DFT results

According to HISS, In3GaP3Sb (R3m) (on the lattice of In3GaAs3Sb) has a calculated Eg (direct) of 0.681 eV.